Simulation summary

## Cu<sub>2</sub>SiO<sub>4</sub> in I4<sub>1</sub>/amd
r²SCANh results
electronic band gap (r2SCANh hybrid meta-GGA): 3.19 eV
minimum direct gap minus fundamental gap from r2SCANh: 0.04 eV

## Al<sub>2</sub>VBO<sub>6</sub> in Pnma
r²SCAN+U results
crystal density: 4.03 g cm⁻³
E<sub>compound</sub> − E<sub>competing</sub> phases: 10 meV atom⁻¹

## Sc<sub>2</sub>HfS<sub>5</sub> in C2/m
r²SCAN+rVV10 results
net spin moment: 0.0 μ_B/atom

## Ba<sub>5</sub>B<sub>29</sub>O<sub>4</sub> in C2
r2SCAN results
ΔE<sub>f</sub>: -0.9 eV atom⁻¹

## YCu<sub>3</sub>CrTc<sub>3</sub>O<sub>12</sub> in R-3
r²SCAN+U results
max. atomic moment: 2.35 Bohr magnetons
saturation magnetic polarisation J<sub>s</sub>: 0.17 T
min(E<sub>non</sub>-FM) − E<sub>FM</sub>: -165 meV per magnetic atom

## MnRhAl in P4/mmm
r2SCAN results
crystal density: 7.41 g cm⁻³
E<sub>compound</sub> − E<sub>competing</sub> phases: 64 meV atom⁻¹
cohesive energy E<sub>c</sub>: 4.80 eV atom⁻¹
N(E<sub>F</sub>): 0.40 per eV per atom

## Mg<sub>3</sub>Sb<sub>2</sub>As<sub>4</sub> in C2/m
r²SCAN+rVV10 results
cell volume per atom: 27 A^3/atom

## Fr<sub>4</sub>SrCdPo<sub>4</sub> in I222, compare: mixture
LDA results
DFT-LDA bandgap E<sub>g</sub>: 1.03 eV

## ScIn<sub>2</sub>N<sub>3</sub> in Cmc2<sub>1</sub>
r2SCAN results
E<sub>compound</sub> − E<sub>competing</sub> phases: 102 meV atom⁻¹
cohesive energy E<sub>c</sub>: 4.56 eV atom⁻¹

## Nb<sub>3</sub>Cr<sub>2</sub>In in P-1
r2SCAN results
crystal density: 8.12 g cm⁻³
E<sub>compound</sub> − E<sub>competing</sub> phases: 115 meV atom⁻¹
cohesive energy E<sub>c</sub>: 4.72 eV atom⁻¹
N(E<sub>F</sub>): 0.73 per eV per atom

## TaPd<sub>2</sub>Se<sub>4</sub> in Pnnm
r²SCAN+rVV10 results
ΔE<sub>f</sub>: -0.6 eV atom⁻¹

## V<sub>3</sub>Zn<sub>3</sub>C in Fd-3m
PBEsol results
K<sub>0</sub>: 179 GPa

## Mn<sub>3</sub>Co<sub>2</sub> in R-3m, (01-18) slab
r2SCAN results
surface formation energy: 2.4 J/m^2

## CmFe3Si2 in P6/mmm
r2SCAN results
calculated bandgap: 0.0 eV

## Co3Pd2O7 in P3
r2SCAN results
ΔE<sub>f</sub>: -1.0 eV atom⁻¹

## NiB<sub>2</sub>O<sub>4</sub> in C2/c
r²SCAN+U results
ΔE<sub>f</sub>: -2.1 eV atom⁻¹

## LaGaTe<sub>3</sub> in P-1
r²SCAN+rVV10 results
crystal density: 5.62 g cm⁻³
E<sub>compound</sub> − E<sub>competing</sub> phases: 167 meV atom⁻¹
cohesive energy E<sub>c</sub>: 3.94 eV atom⁻¹
observed: LaGaTe3 (hexagonal): density 6.41 g/cm³ (X-ray density)

## LaCu<sub>2</sub>O<sub>4</sub> in C2/c
DFT (HSE06) results
HSE06 starting-point band gap for G0W0: 1.50 eV

## SrSb2 in P21/m
r²SCANh results
cell volume per atom: 33 A^3/atom

## Mn<sub>2</sub>SiO<sub>4</sub> in I-42d
HSE06 results
calculated direct gap E<sub>g</sub>^dir: 4.20 eV

## orthorhombic BiIr2O7 in No. 60
r²SCAN+rVV10 results
calculated bandgap: 0.0 eV

## Mg9Mn6V5O20 in I-4m2
r²SCAN+U results
max. atomic moment: 4.20 Bohr magnetons
saturation magnetic polarisation J<sub>s</sub>: 0.44 T
min(E<sub>non</sub>-FM) − E<sub>FM</sub>: -124 meV per magnetic atom

## GaAl<sub>2</sub>V<sub>3</sub>O<sub>12</sub> in I-4, (100) slab
r2SCAN results
remark: perhaps lowered by a distortion
surface formation energy: 0.9 J/m^2

## HfMnNiZn<sub>2</sub>Ge<sub>4</sub> in P3m1
r2SCAN results
cell volume per atom: 18 A^3/atom

## Ba<sub>4</sub>PbC<sub>3</sub> in C2/m
r2SCAN results
cell volume per atom: 33 A^3/atom

## TaNi<sub>4</sub>CuZn<sub>2</sub>Al<sub>2</sub> in R-3m
r2SCAN results
K<sub>0</sub>: 172 GPa

## YMn2IrPd2 in Pmmm
r2SCAN results
ΔE<sub>f</sub>: -0.6 eV atom⁻¹

## SrMnO<sub>2</sub> in Pna2<sub>1</sub>
HSE06 results
calculated direct gap E<sub>g</sub>^dir: 2.75 eV

## NiFe<sub>3</sub>O<sub>6</sub> in P2<sub>1</sub>
r²SCAN+U results
net spin moment: 0.0 μ_B/atom

## Ti<sub>24</sub>W<sub>32</sub>C<sub>39</sub> in R3m
r2SCAN results
E<sub>compound</sub> − E<sub>competing</sub> phases: 20 meV atom⁻¹
N(E<sub>F</sub>): 0.32 per eV per atom

## KV<sub>3</sub>O<sub>8</sub> in P2<sub>1</sub>/m
r²SCAN+rVV10 results
net spin moment: 0.0 μ_B/atom

## Na<sub>4</sub>CuNi<sub>2</sub>MnF<sub>12</sub> in Cc
r2SCAN results
crystal density: 3.87 g cm⁻³
E<sub>compound</sub> − E<sub>competing</sub> phases: 30 meV atom⁻¹
cohesive energy E<sub>c</sub>: 4.15 eV atom⁻¹